When the gas-phase ion-pair formation e⁻ + SnMe3(CH2Ph) → SnMe2(CH2Ph)⁺ + CH3⁻ + e⁻ is calculated with PBE0-D3(BJ)//ωB97X-D3(BJ) (remark: not checked against measurements), the 0 K thermochemical threshold energy is 8.94 eV.

When dissociative ionization of gaseous IrO2Br2 into IrO2Br + Br⁺ + 2 e⁻ by electron impact is calculated with CCSD(T)//ωB97X-D3(BJ) (remark: not checked against measurements; some of this molecule's thresholds have a large triples correction), the 0 K thermochemical threshold energy is 12.37 eV.

When the gas-phase ion-pair formation e⁻ + InEt3 → InEt2⁺ + C2H5⁻ + e⁻ is calculated with CCSD(T)//ωB97X-D3(BJ) (remark: not checked against measurements), the 0 K thermochemical threshold energy is 8.40 eV.

When the gas-phase ion-pair formation e⁻ + WOCl4(OMe2) → WCl4(OMe2)⁺ + O⁻ + e⁻ is calculated with B2GP-PLYP-D3(BJ)//ωB97X-D3(BJ) (remark: not checked against measurements), the 0 K thermochemical threshold energy is 12.22 eV.

We ran B2GP-PLYP-D3(BJ)//ωB97X-D3(BJ) on dissociative ionization of gaseous SeH(SiH3) into Se(SiH3) + H⁺ + 2 e⁻ by electron impact (remark: not checked against measurements) and found that its 0 K thermochemical threshold energy is 16.75 eV.

We ran PBE0-D3(BJ)//ωB97X-D3(BJ) on the gas-phase ion-pair formation e⁻ + Ni(iPr-amd) → Ni⁻ + iPr-amd⁺ (rearranged) + e⁻ (iPr-amd: N,N'-diisopropylacetamidinato) (remark: not checked against measurements) and found that its 0 K thermochemical threshold energy is 7.69 eV.

We ran ωB97M-V//ωB97X-D3(BJ) on dissociative ionization of gaseous ReBr3 into ReBr2 + Br⁺ + 2 e⁻ by electron impact (remark: not checked against measurements) and found that its 0 K thermochemical threshold energy is 14.37 eV.

When the gas-phase dissociative electron attachment e⁻ + ZrCl2(OMe)2 → ZrCl2(OMe)⁻ + OCH3 is calculated with ωB97M-V//ωB97X-D3(BJ) (remark: not checked against measurements), the 0 K thermochemical threshold energy is 3.93 eV.

We ran ωB97M-V//ωB97X-D3(BJ) on the gas-phase dissociative ionization e⁻ + PhPO3H2 → C6H6O2P⁺ (SMILES O=[P](O)c1ccccc1) + OH + 2 e⁻ (parent molecule: phenylphosphonic acid) (remark: not checked against measurements) and found that its 0 K thermochemical threshold energy is 11.92 eV.

When the gas-phase DEA reaction VO2F + e⁻ → VO2⁻ + F is calculated with ωB97M-V//ωB97X-D3(BJ) (remark: not checked against measurements; unsure, as CCSD(T) disagrees), the 0 K thermochemical threshold energy is 3.59 eV.

When the gas-phase dissociative ionization e⁻ + Co(CO)(NO)(OH2) → Co(CO)(OH2) + NO⁺ + 2 e⁻ is calculated with B2GP-PLYP-D3(BJ)//ωB97X-D3(BJ) (remark: not checked against measurements; spin-contaminated; an electronic state is unsure), the 0 K thermochemical threshold energy is 11.05 eV.

We ran PBE0-D3(BJ)//ωB97X-D3(BJ) on the gas-phase dissociative ionization e⁻ + ZrCpH2 → ZrH2⁺ + Cp + 2 e⁻ (remark: not checked against measurements) and found that its 0 K thermochemical threshold energy is 11.62 eV.

We ran r²SCAN-D4//ωB97X-D3(BJ) on the reaction SnH3F(g) + e⁻ → SnH2F⁺(g) + H(g) + 2e⁻ (remark: not checked against measurements) and found that its 0 K thermochemical threshold energy is 11.22 eV.

When the gas-phase ion-pair formation e⁻ + GaF2(NH2) → GaF(NH2)⁺ + F⁻ + e⁻ is calculated with ωB97M-V//ωB97X-D3(BJ) (remark: not checked against measurements), the 0 K thermochemical threshold energy is 9.89 eV.

When the gas-phase DEA reaction GeHCl + e⁻ → GeH⁻ + Cl is calculated with PBE0-D3(BJ)//ωB97X-D3(BJ) (remark: not checked against measurements), the 0 K thermochemical threshold energy is 2.82 eV.

When the gas-phase dissociative electron attachment e⁻ + AsCl2(OEt) → AsCl2 + OEt⁻ is calculated with B2GP-PLYP-D3(BJ)//ωB97X-D3(BJ) (remark: not checked against measurements), the 0 K thermochemical threshold energy is 1.62 eV.

We ran PBE0-D3(BJ)//ωB97X-D3(BJ) on the gas-phase dissociative ionization e⁻ + Ni(MeCp)(OH) → Ni(MeCp) + OH⁺ + 2 e⁻ (remark: not checked against measurements) and found that its 0 K thermochemical threshold energy is 17.06 eV.

When the gas-phase dissociative ionization e⁻ + GeH2(vinyl) → GeH(vinyl) + H⁺ + 2 e⁻ is calculated with ωB97M-V//ωB97X-D3(BJ) (remark: not checked against measurements), the 0 K thermochemical threshold energy is 15.70 eV.

We ran CCSD(T)//ωB97X-D3(BJ) on the gas-phase dissociative ionization e⁻ + H2SO4 → HOSO3 + H⁺ + 2 e⁻ (parent molecule: sulfuric acid) (remark: not checked against measurements) and found that its 0 K thermochemical threshold energy is 18.29 eV.

When dissociative ionization of gaseous GeS2 into GeS + S⁺ + 2 e⁻ by electron impact is calculated with r²SCAN-D4//ωB97X-D3(BJ) (remark: not checked against measurements), the 0 K thermochemical threshold energy is 13.26 eV.

We ran ωB97M-V//ωB97X-D3(BJ) on electron-impact ion-pair formation from gas-phase C2H3 giving C2H2⁺ and H⁻ (parent molecule: vinyl radical) (remark: not checked against measurements) and found that its 0 K thermochemical threshold energy is 11.93 eV.

We ran PBE0-D3(BJ)//ωB97X-D3(BJ) on the gas-phase dissociative electron attachment e⁻ + BF3(OH2) → BF2(OH2) + F⁻ (remark: not checked against measurements) and found that its 0 K thermochemical threshold energy is 3.94 eV.

When gas-phase Sb(OH)⁺ production via e⁻ + Sb(OH)2 → Sb(OH)⁺ + OH + 2e⁻ is calculated with r²SCAN-D4//ωB97X-D3(BJ) (remark: not checked against measurements), the 0 K thermochemical threshold energy is 11.40 eV.

We ran PBE0-D3(BJ)//ωB97X-D3(BJ) on dissociative ionization of gaseous BF(NH3) into B(NH3) + F⁺ + 2 e⁻ by electron impact (remark: not checked against measurements) and found that its 0 K thermochemical threshold energy is 24.44 eV.

We ran B2GP-PLYP-D3(BJ)//ωB97X-D3(BJ) on CH3⁻ production from C2H6 by gas-phase dissociative attachment (neutral fragment CH3) (parent molecule: ethane) (remark: not checked against measurements) and found that its 0 K thermochemical threshold energy is 3.75 eV.

When the gas-phase DEA reaction BClBr2 + e⁻ → BClBr⁻ + Br is calculated with B2GP-PLYP-D3(BJ)//ωB97X-D3(BJ) (remark: not checked against measurements), the 0 K thermochemical threshold energy is 2.83 eV.

We ran B2GP-PLYP-D3(BJ)//ωB97X-D3(BJ) on the gas-phase ion-pair formation e⁻ + Rh(MeCp)(C4H6) → Rh(MeCp)⁻ + 1,3-C4H6⁺ + e⁻ (ligand: butadiene) (remark: not checked against measurements; the double hybrid and the other functionals disagree) and found that its 0 K thermochemical threshold energy is 12.03 eV.

When dissociative ionization of gaseous SF3Cl into SF2Cl + F⁺ + 2 e⁻ by electron impact is calculated with ωB97M-V//ωB97X-D3(BJ) (remark: not checked against measurements), the 0 K thermochemical threshold energy is 21.23 eV.

When the gas-phase dissociative electron attachment e⁻ + PbCl4 → PbCl3 + Cl⁻ is calculated with ωB97M-V//ωB97X-D3(BJ) (remark: not checked against measurements), the 0 K thermochemical threshold energy is -1.00 eV.

We ran B2GP-PLYP-D3(BJ)//ωB97X-D3(BJ) on the production of CF3⁻ plus CF2CN by dissociative attachment of a free electron to vapor-phase C2F5CN (parent molecule: pentafluoropropionitrile) (remark: not checked against measurements) and found that its 0 K thermochemical threshold energy is 1.98 eV.

We ran PBE0-D3(BJ)//ωB97X-D3(BJ) on the gas-phase dissociative electron attachment e⁻ + SiF2(NH3) → SiF2⁻ + NH3 (remark: not checked against measurements) and found that its 0 K thermochemical threshold energy is 0.27 eV.

We ran ωB97M-V//ωB97X-D3(BJ) on the reaction SiClI2(g) + e⁻ → SiClI⁺(g) + I(g) + 2e⁻ (remark: not checked against measurements) and found that its 0 K thermochemical threshold energy is 10.42 eV.